{"formula": "Th2Sn", "sg": "P63/mmc", "case": "(10-12) surface", "xc": "GGA-PBE", "surface energy σ [J/m2]": 1.14}
{"formula": "(021) orthorhombic Ba₂ThC₆ surface", "sg": "Cmmm, no. 65", "xc": "r²SCAN+rVV10", "surface energy σ [J/m2]": 0.59}
{"formula": "(110) orthorhombic Ag₁₁Sb surface", "sg": "Cmcm, no. 63", "xc": "r²SCAN", "surface energy σ [J/m2]": 0.81}
{"formula": "(103) tetragonal YCuOSe surface", "sg": "P4/nmm, no. 129", "xc": "r²SCAN+rVV10", "surface energy σ [J/m2]": 0.98}
{"formula": "CsBO2", "sg": "C2", "case": "(100) surface", "xc": "r²SCAN+rVV10", "surface energy σ [J/m2]": 0.03}
{"formula": "KNiAs", "sg": "Pnma", "case": "(001) surface", "xc": "r²SCAN", "surface energy σ [J/m2]": 0.25}
{"formula": "(211) cubic Laves phase ThMg₂ surface", "xc": "GGA-PBE", "surface energy σ [J/m2]": 0.97}
{"formula": "AcPt2Si2", "sg": "P4/nmm", "case": "(102) surface", "xc": "r²SCAN", "remark": "perhaps lowered by a distortion", "surface energy σ [J/m2]": 1.19}
{"formula": "(0001) trigonal LuCuS₂ surface", "sg": "P3m1, no. 156", "xc": "r²SCAN", "remark": "may be polar", "surface energy σ [J/m2]": 0.54}
{"formula": "(001) tetragonal CuKrBr surface", "sg": "P4/nmm, no. 129", "xc": "r²SCAN+D4", "surface energy σ [J/m2]": 0.05}
{"formula": "Cs2CuHS2", "sg": "P21/m", "case": "(001) surface, another cut", "xc": "r²SCAN+rVV10", "surface energy σ [J/m2]": 0.16}
{"formula": "(001) tetragonal LaPdBi surface", "sg": "P4̄m2, no. 115", "xc": "r²SCAN+rVV10", "surface energy σ [J/m2]": 0.89}
{"formula": "(112̄0) rhombohedral ZnIn₂Al₂O₇ surface", "sg": "R3m, no. 160", "xc": "r²SCAN", "surface energy σ [J/m2]": 1.39}
{"formula": "(211) cubic Sc₃Ir surface", "sg": "Pm3̄m, no. 221", "xc": "GGA-PBE", "remark": "perhaps lowered by a distortion", "surface energy σ [J/m2]": 0.74}
{"formula": "CaRu2Si2", "sg": "I4/mmm", "case": "(001) surface", "xc": "r²SCAN", "surface energy σ [J/m2]": 1.30}
{"formula": "(011̄8) rhombohedral ordered Cd₀.₆Zn₀.₄Cl₂ surface", "sg": "R3̄m, no. 166", "xc": "r²SCAN+rVV10", "surface energy σ [J/m2]": 0.19}
{"formula": "(101) tetragonal BaBe₄Si₃ surface", "sg": "P4/mmm, no. 123", "xc": "r²SCAN", "surface energy σ [J/m2]": 0.59}
{"formula": "Mo3O2S7", "sg": "Amm2", "case": "(100) surface, another cut", "xc": "r²SCAN+D4", "remark": "may be polar", "surface energy σ [J/m2]": 3.83}
{"formula": "(101̄1) trigonal WB₃ surface", "sg": "P3̄m1, no. 164", "xc": "r²SCAN", "surface energy σ [J/m2]": 3.29}
{"formula": "LiPdTe", "sg": "F-43m", "case": "(110) surface", "xc": "r²SCAN+rVV10", "surface energy σ [J/m2]": 0.79}
{"formula": "SrGaGeH", "sg": "P3m1", "case": "(01-12) surface", "xc": "r²SCAN+rVV10", "remark": "may be polar", "surface energy σ [J/m2]": 1.04}
{"formula": "(011̄1) trigonal Ag₃Cd₂ surface", "sg": "P3̄m1, no. 164", "xc": "r²SCAN", "surface energy σ [J/m2]": 0.71}
{"formula": "(001) tetragonal K₅Ir₄Zn₂As₆ surface", "sg": "I4/mmm, no. 139", "xc": "r²SCAN+rVV10", "surface energy σ [J/m2]": 0.10}
{"formula": "(001) tetragonal CsPt₅GaSb₂ surface", "sg": "P4/mmm, no. 123", "xc": "r²SCAN+rVV10", "surface energy σ [J/m2]": 0.39}